First-principles data

rev-vdW-DF2//r2SCAN+rVV10 run on Mo(110) with 0.9 Cl/nm² on the terrace, etch step *Mo + *Cl → MoCl(g) (the Mo is an adatom, and takes Cl from the terrace), 1.12 nm^2 surface supercell (remark: not checked against measurements; a higher saddle may lie on the way; the open-shell product is less sure) finished: overall activation energy with desorption included, taken as the largest climb from any state to a later one = 6.10 eV
RPBE//r2SCAN+rVV10 run on bare (-111) surface of monoclinic HfO₂, ligand transfer O* + NbF5 → O-NbF4* + F*, which hands F to a top Hf atom (originally bonded to 6 O), 1.31 nm^2 surface supercell (remark: not checked against measurements; a higher saddle may lie on the way) finished: intrinsic barrier from the adsorbed state = 0.45 eV, transition-state energy relative to the separated reactants = -1.27 eV, reverse activation barrier, Ea,rev = 0.11 eV
LAK on r2SCAN geometries run on non-crystalline InGaZnO₄ formed by cooling at 270 kelvin per picosecond, In atom (bonded to 6 O at 2.09 to 2.35 Å), defect-free, melt-quenched sample 1 (remark: such values missed their lab check, which had only other elements; a learned potential made the glass) finished: ¹¹⁵In nuclear quadrupole coupling constant (C_Q) = 124 MHz
r2SCAN+rVV10 run on bare a-Al₂O₃, surface O atom (bonded to 2 Al, and to Al of the adsorbate; 0.1 Å above the adsorbate-free surface's top heavy atom; one of 2 alike) beside reacted AlMe3 (split into C2H6Al (on Al and O) and CH3 (on Al)), coverage 0.90 × 10¹⁴ cm⁻² (remark: one small patch, and a learned potential made the glass; other products may be lower) finished: shortest O–Al bond length = 1.78 Å, O-Al bond length (max) = 1.89 Å, distance from surface O to the bonded Al atom of the adsorbate = 1.83 Å